Computed values

compound  space group  case  method  remark  electron affinity [eV]
AlGaN2  -  thin (010)-oriented layer, ~8 Å thick, outermost Ga replaced by In  DFT-PBEsol  -  2.36
NiBi2F8  -  neutral F vacancy (next to 1 Ni) in a sheet, 33-atom cell  HISS  doubtful  3.89
cubic diamond (C)  -  (111) surface, film thickness: 6.2 Å, termination: H  DFT-PBEsol  -  0.89
(010) Al2GaSb3 surface  Cc  slab thickness = 13.0 Å  DFT (LDA)  -  4.25
Al3B2P4As  Cm  (010) surface, 7.1 Å film  hybrid DFT (HSE06)  -  4.28
In4Ga2Te3Se3  Cm  sheet, 1 layer  r2SCAN+D3(BJ)  doubtful  3.97
ZnV2O6  Amm2  (110) surface, 3.7 Å film  HISS  -  4.46
(100) Al2In3P4As surface  C2  slab thickness = 9.1 Å  DFT (r2SCAN)  -  3.83
(11-20) ScLuLa2O6 surface  P3m1  slab thickness = 5.6 Å  DFT (r2SCAN)  -  1.08
Ga2TeSe  Pnma  two-dimensional (2D) nanosheet, 2L  TASK  -  3.23
Ag2HgSiSe3Te  Cm  (010) surface, 12.5 Å film  r2SCAN+SOC  -  4.68
CaMgP2Se6  -  sheet  r2SCAN-L  -  3.95
BaMgAsH  P4/nmm  (101) surface, 11.9 Å film  DFT (r2SCAN)  -  3.03
(010) NbLi2O3 surface  C2/m  slab thickness = 13.2 Å  hybrid DFT (HSE06)  -  2.57
(100) AlGa4Sb5 surface  I-4  slab thickness = 4.8 Å  HISS  -  4.28
(001) Al2Zr3O surface  P4_132  slab thickness = 5.5 Å  optPBE-vdW  -  3.58